formula, theory, remark, result
amorphous Sb29Ge10Se61, r²SCAN+rVV10, a learned potential made the glass; its conductivities tend to be high, Cahill-Pohl minimum thermal conductivity at 300 K 0.26 W/(m K); Cahill-Pohl minimum thermal conductivity at high temperature 0.26 W/(m K); longitudinal speed of sound 2.24 km/s; transverse speed of sound 1.21 km/s
"glassy SiO2–CaO–B2O3 (68.4 mol% SiO2, 24.6 mol% CaO, 7 mol% B2O3)", r²SCAN with HSE06's shift, a learned potential made the glass, computed Tauc gap 6.780 eV; refractive index at 633 nm 1.548
amorphous Si51Mg20B19Al10 oxynitride with 48% N, r²SCAN+rVV10, a learned potential made the glass, mean bond length 1.779 Å; formation energy -1.978 eV/atom
"glassy HfO2–La2O3–SrO (70.2 mol% HfO2, 19 mol% La2O3, 10.7 mol% SrO)", r²SCAN+rVV10, a learned potential made the glass, density 7.80 g/cm³